First-principles data

## Al2B [P-3m1]
r²SCAN results
mean atomic volume: 12.6 A^3/atom

## SrRuRhP2 [I-4m2]
LAK results
E_form: -1.04 eV atom⁻¹

## CaCo2Si2N [I4/mmm]
HSE06 results
incompressibility: 157 GPa

## PdCu2 [P-3m1]
revTPSS results
electronic density of states near the Fermi level (within about 0.2 eV): 0.411 states/eV per atom
average Fermi velocity: 7.184 10⁵ m/s

## SrCuPtGe2 [I-4m2]
optB88-vdW results
electronic density of states near the Fermi level (within about 0.2 eV): 0.485 states/eV per atom

## V2Fe [P-3m1], under 7.5 GPa
HISS results
lowest zone-centre optic mode frequency (negative when imaginary): 283.2 cm^-1

## delafossite CuFeO2 [R-3m]
r2SCAN+rVV10 results
largest on-site spin moment: 4.036 μ_B
measured: ordered moment = 4.4 μB (delafosite, for Fe)

## Sn3CdO4 [Amm2], in the Sn3ZnO4 lattice
r2SCAN+rVV10 results
⟨dNN⟩: 2.162 angstrom
average nearest-neighbor distance at the 4-coordinate Cd site: 2.255 angstrom

## CuS2 [Pnnm]
HSE06 results
computed band-gap energy: 0.00 eV
measured: CuS2 (pyrite, Pa-3): band gap = 0 eV (a metal, no gap)

## Ta3Ru4Al [Cmmm]
SOGGA results
computed band-gap energy: 0.00 eV

## Ag2HgGeTe2S2 [C2]
r²SCAN results
mean atomic volume: 27.1 A^3/atom

## Mg2Zn2STe3 [Pmm2]
SCAN results
direction-averaged hole mass mh (harmonic mean): 0.495 m₀

## C2HgN2 [I-42d]
HSE06+D3(BJ) results
computed band-gap energy: 6.16 eV

## AgInSnTe3Se [P1]
WC results
mean atomic volume: 32.0 A^3/atom

## IrTeCl [P3m1]
r2SCAN+rVV10 results
direction-averaged hole mass mh (harmonic mean): 1.009 m₀

## SrCa3S4 [P4/mmm]
GGA-PBEsol results
mean atomic volume: 23.6 A^3/atom

## Pb4Cd2S3Se3 [C2/m], +2.25% uniaxial strain along [010]
HSE06 results
lowest zone-centre optic mode frequency (negative when imaginary): -46.59 cm^-1

## ilmenite-type CuVO3 [R-3]
MACE-MPA-0 (machine-learned potential) results
mean atomic volume: 10.5 A^3/atom

## HfWIn4 [F-43m]
HSE06 results
electronic density of states near the Fermi level (within about 0.2 eV): 0.716 states/eV per atom

## Rb4AuCl3 [Pm-3m]
GGA-PBEsol results
C44: 4.42 GPa
ν_VRH: 0.284
longitudinal wave speed cL in a polycrystal: 2.596 km s⁻¹
transverse sound velocity vt of the polycrystalline aggregate: 1.425 km s⁻¹
Debye temperature from elastic wave velocities: 142.7 K

## Pt5Cu4 [I4/mmm]
MACE-MPA-0 (machine-learned potential) results
incompressibility: 193 GPa

## strontium pyrophosphate [C2/m], applied [001]–[010] shear of +1.12%
DSH results
computed band-gap energy: 9.28 eV

## Ga4Te3Se3 [P1]
HSE06 results
computed band-gap energy: 2.05 eV

## PdNiP [P-62m]
SevenNet-0 (machine-learned potential) results
lowest zone-centre optic mode frequency (negative when imaginary): 12.45 cm^-1

## NiAsS [Pmn21]
HSE06 results
remark: doubtful: it includes the strain energy of another functional's geometry
E_form: -0.35 eV atom⁻¹

## InBi [P4/nmm]
r2SCAN+D3(BJ) results
E_form: -0.03 eV atom⁻¹

## MgHgZn2S4 [R3m], (0001) biaxial strain, ε = +2.4%
HSE06 results
computed band-gap energy: 1.92 eV

## NaHTe [C2]
WC results
CBM effective mass: 0.40 m₀

## yttrium(III) selenide [C2/m]
r²SCAN results
mean atomic volume: 28.9 A^3/atom

## TiPd2 [I4/mmm]
LDA results
lowest zone-centre optic mode frequency (negative when imaginary): 146.5 cm^-1

## In4As3Sb [R3m]
LDA results
mean atomic volume: 29.1 A^3/atom

## Ti3Zn2In [P4/mmm]
MACE-MPA-0 (machine-learned potential) results
G_VRH: 49.47 GPa
polycrystalline Young's modulus (Hill): 128.5 GPa
C11: 163.4 GPa
C12: 64.46 GPa
C13: 94.25 GPa
C33: 124.8 GPa